Simulation summary

crystal, case, theory, remark, shortest edge of the pseudocubic cell [Å], middle edge of the pseudocubic cell [Å], longest edge of the pseudocubic cell [Å]
antipolar Pbca phase of Hf₀.₅Zr₀.₅O₂ with Ca substituted on 9.38% of the cation sites and 4.69% of the O sites vacant for charge compensation, "zero pressure, one Zr₁₅Hf₁₄Ca₃O₆₁ SQS", PBEsol, not checked against measurements, 5.063, 5.121, 5.191
"P42/nmc tetragonal ZrO₂, Mg on 3.12% of cation sites, compensating O vacancies on 1.56% of O sites", "coherent with the (001) plane of the polar phase at -2% biaxial strain, in its own most stable orientation, one SQS supercell (Zr₃₁MgO₆₃)", PBEsol, not checked against measurements, 4.948, 5.103, 5.143
m-Hf₀.₅Zr₀.₅O₂ (space group P21/c) with substitutional Gd at 6.25% and Ge at 3.12% of cation sites plus charge-compensating vacancies at 1.56% of O sites, "zero pressure, one Zr₁₅Hf₁₄Gd₂GeO₆₃ SQS", r²SCAN+rVV10, not checked against measurements, 5.147, 5.217, 5.299
tetragonal (P42/nmc) Hf₀.₅Zr₀.₅O₂ doped with W on 6.25% of the cation sites and charge-compensating vacancies on 3.12% of the cation sites, "zero pressure, one Zr₁₅Hf₁₄W₂O₆₄ SQS", LDA, "not checked against measurements; the tetragonal cell is distorted, and is tetragonal only on average", 5.023, 5.032, 5.144
tetragonal HfO₂ (P42/nmc) whose cation sites are 12.5% Gd and 6.25% Si and whose O sites are 3.12% vacant for charge compensation, "zero pressure, one Hf₂₆Gd₄Si₂O₆₂ SQS", HSE06, "not checked against measurements; the tetragonal cell is distorted, and is tetragonal only on average", 5.120, 5.123, 5.172
antipolar Pbca phase of HfO₂ with Er substituted on 12.5% of the cation sites and 3.12% of the O sites vacant for charge compensation, "zero pressure, one Hf₂₈Er₄O₆₂ SQS", r²SCAN+rVV10, not checked against measurements, 5.037, 5.105, 5.240
"vacancy-compensated Be-doped HfO₂ (monoclinic, P21/c) with 6.25% Be on cation sites and 3.12% vacancies on O sites", "zero pressure, one Hf₃₀Be₂O₆₂ SQS", PBEsol, not checked against measurements, 5.109, 5.139, 5.293
m-ZrO₂ (space group P21/c) with substitutional Gd at 6.25% and Ge at 3.12% of cation sites plus charge-compensating vacancies at 1.56% of O sites, "zero pressure, one Zr₂₉Gd₂GeO₆₃ SQS", r²SCAN+rVV10, not checked against measurements, 5.165, 5.236, 5.318